First-principles data

[DFT-r2SCAN] In3P2As (P-3m1), +0.5% uniaxial strain along [0001]: mean lateral strain ε_lat = -0.154 %